Calculated properties

Compound & Symmetry & Case & Method & Remark & Result \\
\hline
InGaZnO4 & P2/m & Li on Zn's site next to a vacancy of In, with its cations ordered, on the In site with 6 O neighbours at a mean 2.19 Å, net spin 2 μB at charge 0 and 1 μB at charge -1 & DFT-r2SCAN & the same atoms are lower as another defect & mass-weighted displacement ΔQ between the charge states (0/-1) 1.72 amu^½ Å; largest displacement of an atom between the charge states (0/-1) 0.11 Å \\
near-interface V_O, SiO₂ on Si-strained Si₀.₇₅Ge₀.₂₅(001) & - & 2-coordinated site (all Si) in amorphous SiO₂, 2.7 Å away from interface 1 & DFT-HSE06 & one site in one model; one charge is only metastable; this method missed its lab check; includes rebonding & mass-weighted displacement ΔQ between the charge states (+1/0) 12.0 amu^½ Å \\
silicon & - & Ir in an interstitial position, spin-polarized, total moment 0 μB at charge state +1 and 1 μB at charge state 0 & DFT-HSE06 & the spin is unsure & mass-weighted displacement ΔQ between the charge states (+1/0) 2.13 amu^½ Å; largest displacement of an atom between the charge states (+1/0) 0.12 Å \\
m-hafnia & - & As at the O position, 3-coordinate O site, mean O–Hf bond length 2.08 Å, spin-only moments 1 μB (charge 0) and 0 μB (charge -1) & DFT-HSE06 & one charge is never the lowest (negative U) & mass-weighted displacement ΔQ between the charge states (0/-1) 2.43 amu^½ Å; largest displacement of an atom between the charge states (0/-1) 0.14 Å \\
α-aluminum oxide & - & Os at the Al position, spin magnetic moments of 1 and 2 μB in charge states -4 and -5, respectively, metastable in charge state -4 & HISS & one charge is never the lowest (negative U); the same atoms are lower as another defect; an unsure charge correction & mass-weighted displacement ΔQ between the charge states (-4/-5) 4.33 amu^½ Å; largest displacement of an atom between the charge states (-4/-5) 0.27 Å \\
rutile GeO2 & P42/mnm & Ti on Ge's site, net spin 0 μB at charge 0 and 1 μB at charge -1 & HISS & - & mass-weighted displacement ΔQ between the charge states (0/-1) 1.00 amu^½ Å; largest displacement of an atom between the charge states (0/-1) 0.08 Å \\
m-zirconium dioxide & - & F in an interstitial position, spin magnetic moments of 2 and 1 μB in charge states +1 and 0, respectively, metastable in charge state +1 & HISS & the same atoms are lower as another defect & mass-weighted displacement ΔQ between the charge states (+1/0) 2.68 amu^½ Å; largest displacement of an atom between the charge states (+1/0) 0.16 Å \\
4H-silicon carbide & - & Hg at the Si position, at the h site of Si, total magnetic moment 1 μ_B for q = -1 and 0 μ_B for q = -2 & DD-r²SCAN & - & mass-weighted displacement ΔQ between the charge states (-1/-2) 1.02 amu^½ Å; largest displacement of an atom between the charge states (-1/-2) 0.06 Å \\
beta-silicon nitride & - & Os at the Si position, spin-polarized, total moment 0 μB at charge state -2 and 1 μB at charge state -3 & DFT-HSE06 & one charge is never the lowest (negative U); the spin is unsure & mass-weighted displacement ΔQ between the charge states (-2/-3) 2.60 amu^½ Å; largest displacement of an atom between the charge states (-2/-3) 0.36 Å \\
diamond (carbon) & - & lattice vacancy, spin-polarized, total moment 0 μB at charge state +2 and 1 μB at charge state +1 & DFT-r2SCAN & one charge would lose its carrier to a band & mass-weighted displacement ΔQ between the charge states (+2/+1) 0.32 amu^½ Å; largest displacement of an atom between the charge states (+2/+1) 0.03 Å \\
interstitial H near the interface of amorphous HfO2 on amorphous InGa3Zn2O8 & - & 0.6 Å into the amorphous InGa3Zn2O8 from interface 2, bonded to 1 O at charge +1, bonded to 1 Ga + 1 Hf at charge -1 & DFT-HSE06 & one site in one model; one charge is only metastable; this method missed its lab check; includes rebonding & mass-weighted displacement ΔQ between the charge states (+1/0) 13.8 amu^½ Å \\
wurtzite GaN & P63mc & As on N's site, net spin 1 μB at charge +1 and 0 μB at charge 0 & DD-r²SCAN & - & mass-weighted displacement ΔQ between the charge states (+1/0) 1.40 amu^½ Å; largest displacement of an atom between the charge states (+1/0) 0.08 Å \\